Computed values

MgMnAs in P-62m; r²SCAN; site magnetic moment (max.) 3.63 μB; μ_0M_s 0.00 T; abs((N_↑ − N_↓)/(N_↑ + N_↓)) at E<sub>F</sub> 0.0 %; energy gain of the FM state over the most stable alternative spin configuration -57.9 meV per magnetic atom
AgAuF7 in Imma; PBE; site magnetic moment (max.) 0.23 μB; μ_0M_s 0.00 T; energy gain of the FM state over the most stable alternative spin configuration -11 meV per magnetic atom
LuMn6GaSi5 in P4mm; r²SCAN; site magnetic moment (max.) 2.97 μB; μ_0M_s 0.30 T; abs((N_↑ − N_↓)/(N_↑ + N_↓)) at E<sub>F</sub> 5 %
TiNbTe<sub>4</sub> in #156; r2SCAN+rVV10; site magnetic moment (max.) 0.65 μB; μ_0M_s 0.07 T; abs((N_↑ − N_↓)/(N_↑ + N_↓)) at E<sub>F</sub> 18 %; energy gain of the FM state over the most stable alternative spin configuration 1 meV per magnetic atom
Co<sub>3</sub>Se<sub>4</sub> in #12; r²SCAN; site magnetic moment (max.) 2.09 μB; μ_0M_s 0.00 T; abs((N_↑ − N_↓)/(N_↑ + N_↓)) at E<sub>F</sub> 0.0 %; energy gain of the FM state over the most stable alternative spin configuration -74 meV per magnetic atom
La2Co14Zn3 in R3m; r²SCAN; site magnetic moment (max.) 1.98 μB; μ_0M_s 1.01 T; abs((N_↑ − N_↓)/(N_↑ + N_↓)) at E<sub>F</sub> 64 %; energy gain of the FM state over the most stable alternative spin configuration 57 meV per magnetic atom
double perovskite Ba<sub>2</sub>YMoO<sub>6</sub>; r²SCAN; site magnetic moment (max.) 0.52 μB; μ_0M_s 0.08 T; abs((N_↑ − N_↓)/(N_↑ + N_↓)) at E<sub>F</sub> 100 %; energy gain of the FM state over the most stable alternative spin configuration 20 meV per magnetic atom
RbFeO(SO<sub>4</sub>) in #33; r²SCAN; site magnetic moment (max.) 3.66 μB; μ_0M_s 0.00 T; energy gain of the FM state over the most stable alternative spin configuration -268 meV per magnetic atom
Y<sub>2</sub>ZnTl in #225; r²SCAN (remark: the magnetic order is undecided); site magnetic moment (max.) 0.08 μB; μ_0M_s 0.04 T; abs((N_↑ − N_↓)/(N_↑ + N_↓)) at E<sub>F</sub> 1 %; energy gain of the FM state over the most stable alternative spin configuration 1 meV per magnetic atom
MoCl<sub>2</sub>F in #12; r2SCAN+rVV10; site magnetic moment (max.) 1.44 μB; μ_0M_s 0.00 T
LiFeSi<sub>2</sub>O<sub>6</sub> pyroxene in #15; PBE; site magnetic moment (max.) 3.72 μB; μ_0M_s 0.00 T; energy gain of the FM state over the most stable alternative spin configuration -35 meV per magnetic atom
Cs<sub>2</sub>NiCrCl<sub>6</sub> in #12; r2SCAN+U (remark: the magnetic order is undecided); site magnetic moment (max.) 3.45 μB; μ_0M_s 0.08 T; energy gain of the FM state over the most stable alternative spin configuration -9 meV per magnetic atom
Mn<sub>3</sub>FeCrS<sub>5</sub> in #20; r2SCAN+rVV10; site magnetic moment (max.) 4.09 μB; μ_0M_s 0.00 T; energy gain of the FM state over the most stable alternative spin configuration -283 meV per magnetic atom
KTcCl<sub>4</sub> in #8; r²SCAN (remark: the magnetic order is undecided); site magnetic moment (max.) 1.62 μB; μ_0M_s 0.00 T
AcNpO<sub>4</sub> in #15; r²SCAN (remark: the magnetic order is undecided); site magnetic moment (max.) 1.78 μB; μ_0M_s 0.25 T; energy gain of the FM state over the most stable alternative spin configuration 0.0 meV per magnetic atom
MnBe3 in P4/mmm; r²SCAN; site magnetic moment (max.) 1.71 μB; μ_0M_s 0.00 T; abs((N_↑ − N_↓)/(N_↑ + N_↓)) at E<sub>F</sub> 0.0 %; energy gain of the FM state over the most stable alternative spin configuration -14 meV per magnetic atom
Y<sub>3</sub>Tl in #221; r²SCAN; site magnetic moment (max.) 0.43 μB; μ_0M_s 0.19 T; abs((N_↑ − N_↓)/(N_↑ + N_↓)) at E<sub>F</sub> 71 %; energy gain of the FM state over the most stable alternative spin configuration 16 meV per magnetic atom
Heusler GdAu<sub>2</sub>In; r²SCAN (remark: the magnetic order is undecided); site magnetic moment (max.) 7.08 μB; μ_0M_s 0.00 T; abs((N_↑ − N_↓)/(N_↑ + N_↓)) at E<sub>F</sub> 0.0 %; energy gain of the FM state over the most stable alternative spin configuration -2 meV per magnetic atom
CrH in #194; r²SCAN; site magnetic moment (max.) 2.34 μB; μ_0M_s 0.00 T; abs((N_↑ − N_↓)/(N_↑ + N_↓)) at E<sub>F</sub> 0.0 %; energy gain of the FM state over the most stable alternative spin configuration -186.4 meV per magnetic atom
CrFeCo2 in P4/mmm; r²SCAN; site magnetic moment (max.) 2.96 μB; μ_0M_s 0.47 T; abs((N_↑ − N_↓)/(N_↑ + N_↓)) at E<sub>F</sub> 91 %
KMn<sub>4</sub>AsSe<sub>3</sub> in #6; HSE06; site magnetic moment (max.) 4.38 μB; μ_0M_s 0.00 T; energy gain of the FM state over the most stable alternative spin configuration -171 meV per magnetic atom
L10 NiPd; PBE; site magnetic moment (max.) 0.81 μB; μ_0M_s 0.47 T; abs((N_↑ − N_↓)/(N_↑ + N_↓)) at E<sub>F</sub> 80 %; energy gain of the FM state over the most stable alternative spin configuration 58 meV per magnetic atom
RaMnO2 in P41212; r2SCAN+U; site magnetic moment (max.) 3.97 μB; μ_0M_s 0.00 T; energy gain of the FM state over the most stable alternative spin configuration -38.1 meV per magnetic atom
CrTeO3 in Pnma; r2SCAN+U; site magnetic moment (max.) 3.04 μB; μ_0M_s 0.00 T; energy gain of the FM state over the most stable alternative spin configuration -10 meV per magnetic atom